DFT results

Within ωB97M-V/SMD//B3LYP-D4, Si-O bond breaking by aqueous NH4⁺ HF2⁻ etchant in the Si(CH3)2(OH)-OSi(OH)3 cluster model of low-k carbon-doped oxide (associative reaction path, 1 M etchant as a preformed complex, 3 added explicit waters) (remark: this method missed its lab check) is found to have an electronic energy of the pre-reaction complex with respect to the separated reactants of -65.1 kJ/mol, a ΔE‡_el (separated reactants → TS1, Si-F bond formation) of -8.4 kJ/mol, an E_el(adduct intermediate) − E_el(separated reactants) of -17.6 kJ/mol, an electronic energy ΔE_el of the second TS (H transfer with rupture of the Si–O bond) referenced to the infinitely separated reactants of -8.8 kJ/mol and an electronic energy of the post-reaction complex with respect to the separated reactants of -60.1 kJ/mol.